DFT results

Q: What does r²SCAN+SOC give for a neutral W vacancy in Ta<sub>2</sub>WSi<sub>2</sub> (space group P4/mbm) (30-atom cell, from the pure elements)?
A: The formation energy E<sub>f</sub> is 1.68 eV.

Q: What does PET-OMAD-S (machine-learned potential) give for a neutral Te vacancy (site 3 of 5) in CdHg<sub>5</sub>STe<sub>5</sub> (space group Cm) (36-atom cell, from the pure elements)?
A: The formation energy E<sub>f</sub> is 1.42 eV.